Simulation summary

r²SCAN+SOC gives the Zn4Sc5La (101) surface (P4/mmm) (9.8 Å thick) (remark: doubtful: it includes the strain energy of another functional's geometry) an E_surf of 1.43 J/m^2.
r2SCAN meta-GGA predicts that the Al2Ag2Y (110) surface (P4/nmm) (4.2 Å thick) has an E_surf of 1.25 J/m^2.
PET-OMat-S (machine-learned potential) predicts that the Al5Co4Ir (101) surface (P4/mmm) (11.2 Å thick) has an E_surf of 2.58 J/m^2.
DFT (PBEsol) predicts that the (110) surface of InGaNAs (Pmc21) (13.2 Å film) has an E_surf of 0.66 J/m^2.